r2SCAN+D3(BJ) predicts that ZrSe2 (P21/c) has a Voigt–Reuss–Hill shear modulus of 35.15 GPa, an isotropic Young's modulus in the Voigt–Reuss–Hill (VRH) scheme of 88.30 GPa, a Poisson's ratio (Hill) of 0.256, a v_L (polycrystal) of 4.249 km s⁻¹ and a v_t (polycrystal) of 2.433 km s⁻¹.
DFT-PBE predicts that GaIn₂LuO₆ (P6̄m2) has a Voigt–Reuss–Hill shear modulus of 52.85 GPa, an isotropic Young's modulus in the Voigt–Reuss–Hill (VRH) scheme of 141.7 GPa, a C11 of 224.5 GPa, a C12 of 147.9 GPa, a C13 of 93.53 GPa and a C33 of 223.1 GPa.
PET-OMAD-S (machine-learned potential) gives C₄HfTa₃ (Pm3̄m) a Voigt–Reuss–Hill shear modulus of 161.2 GPa, an isotropic Young's modulus in the Voigt–Reuss–Hill (VRH) scheme of 407.9 GPa, a C11 of 633.2 GPa, a C12 of 118.0 GPa, a C44 of 116.6 GPa and a Poisson's ratio (Hill) of 0.265.
DFT-PBEsol predicts that Al₂AsInP₂ (I4̄m2) (keeping the InGa₂P₂As lattice) has a Voigt–Reuss–Hill shear modulus of 38.79 GPa, an isotropic Young's modulus in the Voigt–Reuss–Hill (VRH) scheme of 99.72 GPa, a C11 of 138.3 GPa, a C12 of 34.87 GPa and a C13 of 59.81 GPa.
rigid-ion Morse (force field) gives MgNiO₂ (P3̄m1) a Voigt–Reuss–Hill shear modulus of 108.0 GPa, an isotropic Young's modulus in the Voigt–Reuss–Hill (VRH) scheme of 270.2 GPa, a Γ-point frequency of the computational cell's topmost phonon branch of 718.9 1/cm, an energy per atom referenced to the P3m1 atomic arrangement of 0.056 meV atom⁻¹, a Poisson's ratio (Hill) of 0.250 and a v_L (polycrystal) of 7.974 km s⁻¹.
PET-MAD-S 1.6 (machine-learned potential) gives AgBaGaF6 (P312) a Voigt–Reuss–Hill shear modulus of 10.43 GPa, an isotropic Young's modulus in the Voigt–Reuss–Hill (VRH) scheme of 29.41 GPa, a C11 of 78.38 GPa, a C12 of 69.34 GPa, a C13 of 42.43 GPa and a C33 of 55.75 GPa.
MACE-MPA-0 (machine-learned potential) gives HfN₃TaZr (P3̄m1) a Voigt–Reuss–Hill shear modulus of 102.2 GPa, an isotropic Young's modulus in the Voigt–Reuss–Hill (VRH) scheme of 274.9 GPa, a C11 of 431.8 GPa, a C12 of 225.7 GPa, a C13 of 239.6 GPa and a C33 of 378.1 GPa.
PET-OMAD-S (machine-learned potential) gives VTa5C6 (P-3m1) a Voigt–Reuss–Hill shear modulus of 164.1 GPa, an isotropic Young's modulus in the Voigt–Reuss–Hill (VRH) scheme of 416.8 GPa, a C11 of 509.9 GPa, a C12 of 174.6 GPa, a C13 of 222.5 GPa and a C33 of 452.9 GPa.
PET-OMat-S (machine-learned potential) predicts that Pt2Co2SiSn3 (Pm) has a Voigt–Reuss–Hill shear modulus of 45.49 GPa, an isotropic Young's modulus in the Voigt–Reuss–Hill (VRH) scheme of 121.9 GPa, a Poisson's ratio (Hill) of 0.340, a v_L (polycrystal) of 4.234 km s⁻¹, a v_t (polycrystal) of 2.086 km s⁻¹ and an elastic Debye temperature θ_D of 267.5 K.
PET-MAD-S 1.6 (machine-learned potential) predicts that BrCsGeI₂ (P4/mmm) (keeping the CsGeClI₂ lattice) has a Voigt–Reuss–Hill shear modulus of 13.71 GPa, an isotropic Young's modulus in the Voigt–Reuss–Hill (VRH) scheme of 34.91 GPa, a C11 of 47.64 GPa, a C12 of 6.33 GPa, a C13 of 13.74 GPa and a C33 of 76.29 GPa.
PET-OMat-S (machine-learned potential) gives hexagonal-diamond Ge (P63/mmc) a Voigt–Reuss–Hill shear modulus of 40.58 GPa, an isotropic Young's modulus in the Voigt–Reuss–Hill (VRH) scheme of 96.60 GPa, a C11 of 110.1 GPa, a C12 of 30.63 GPa, a C13 of 13.57 GPa and a C33 of 132.0 GPa. Experimentally, Ge (Fd-3m) has a shear modulus of 54.8 GPa and a Young's modulus of 132 GPa.
PBE+D3(BJ) gives ordered GaTe₀.₅Se₀.₅ (R3m) a Voigt–Reuss–Hill shear modulus of 18.81 GPa, an isotropic Young's modulus in the Voigt–Reuss–Hill (VRH) scheme of 46.34 GPa, a C11 of 81.02 GPa, a C12 of 20.04 GPa and a C13 of 11.75 GPa.
MACE-MPA-0 (machine-learned potential) gives Ba₂O₆PbTi (Fm3̄m) a Voigt–Reuss–Hill shear modulus of 72.59 GPa, an isotropic Young's modulus in the Voigt–Reuss–Hill (VRH) scheme of 183.8 GPa, a C11 of 226.8 GPa, a C12 of 83.01 GPa, a C44 of 73.04 GPa and a Poisson's ratio (Hill) of 0.266.
SevenNet-0 (machine-learned potential) gives β1-F₆K₂Th a Voigt–Reuss–Hill shear modulus of 17.35 GPa, an isotropic Young's modulus in the Voigt–Reuss–Hill (VRH) scheme of 45.74 GPa, a C11 of 61.63 GPa, a C12 of 32.01 GPa, a C13 of 20.51 GPa and a C33 of 114.3 GPa.
PET-OMAD-S (machine-learned potential) predicts that AlInN₃Sc (P3̄m1) (P3̄m1 ordered phase, 17% dissimilar pairs) has a Voigt–Reuss–Hill shear modulus of 130.0 GPa, an isotropic Young's modulus in the Voigt–Reuss–Hill (VRH) scheme of 320.8 GPa, a C11 of 391.8 GPa, a C12 of 123.6 GPa, a C13 of 86.22 GPa and a C33 of 434.7 GPa.
PET-OMat-S (machine-learned potential) predicts that HgS₂Se₂Zn₃ (Pmm2) has a Voigt–Reuss–Hill shear modulus of 25.16 GPa and an isotropic Young's modulus in the Voigt–Reuss–Hill (VRH) scheme of 65.75 GPa.
DFT-PBEsol gives In3AlP4 (P3m1) a Voigt–Reuss–Hill shear modulus of 34.16 GPa, an isotropic Young's modulus in the Voigt–Reuss–Hill (VRH) scheme of 88.32 GPa, a C11 of 119.8 GPa, a C12 of 51.40 GPa and a C13 of 38.89 GPa.
PET-OMAD-S (machine-learned potential) predicts that N₄Sc₃Zr (Pm3̄m) has a Voigt–Reuss–Hill shear modulus of 173.0 GPa, an isotropic Young's modulus in the Voigt–Reuss–Hill (VRH) scheme of 405.9 GPa, a C11 of 454.0 GPa, a C12 of 83.02 GPa and a C44 of 165.2 GPa.
PET-OMat-S (machine-learned potential) predicts that ordered LaSe₀.₇₅S₀.₂₅ (Pm3̄m) has a Voigt–Reuss–Hill shear modulus of 25.53 GPa, an isotropic Young's modulus in the Voigt–Reuss–Hill (VRH) scheme of 67.99 GPa, a C11 of 164.0 GPa, a C12 of 19.03 GPa and a C44 of 10.40 GPa.
DFT-PBEsol gives wurtzite AlSb (P63mc) a Voigt–Reuss–Hill shear modulus of 28.01 GPa, an isotropic Young's modulus in the Voigt–Reuss–Hill (VRH) scheme of 71.61 GPa, a C11 of 95.20 GPa, a C12 of 37.44 GPa and a C13 of 27.33 GPa. Experiment gives AlSb (F-43m) a shear modulus of 32.5 GPa (isotropic average) and a Young's modulus of 83 GPa (polycrystal, 298 K).
EAM (force field) gives TaW4 (C2/m) a Voigt–Reuss–Hill shear modulus of 135.8 GPa, an isotropic Young's modulus in the Voigt–Reuss–Hill (VRH) scheme of 351.4 GPa, a Poisson's ratio (Hill) of 0.294, a v_L (polycrystal) of 4.976 km s⁻¹, a v_t (polycrystal) of 2.689 km s⁻¹ and an elastic Debye temperature θ_D of 353.1 K. In the lab, Ta0.20W0.80 (alloy, A2 (bcc), Im-3m) shows a Debye temperature of 354 K (calorimetric, low-temperature limit). In the lab, Ta0.2W0.8 (alloy, Im-3m) shows a Young's modulus of 321 GPa (polycrystal, powder metallurgy, read from smoothed curve).
MACE-MPA-0 (machine-learned potential) predicts that Sc3AlO6 (R3) has a Voigt–Reuss–Hill shear modulus of 89.80 GPa, an isotropic Young's modulus in the Voigt–Reuss–Hill (VRH) scheme of 230.6 GPa, a C11 of 320.7 GPa, a C12 of 142.5 GPa, a C13 of 104.3 GPa and a C33 of 270.0 GPa.
PET-OMAD-S (machine-learned potential) predicts that Hf₂MoN₄Zr (P3m1) has a Voigt–Reuss–Hill shear modulus of 128.5 GPa, an isotropic Young's modulus in the Voigt–Reuss–Hill (VRH) scheme of 330.3 GPa, a C11 of 391.3 GPa, a C12 of 131.4 GPa, a C13 of 196.1 GPa and a C33 of 524.0 GPa.
PET-OMat-S+D3(BJ) (machine-learned potential) gives Na2SbNO6 (R32) a Voigt–Reuss–Hill shear modulus of 10.07 GPa, an isotropic Young's modulus in the Voigt–Reuss–Hill (VRH) scheme of 26.63 GPa, a C11 of 52.19 GPa, a C12 of 18.60 GPa, a C13 of 13.41 GPa and a C33 of 35.23 GPa.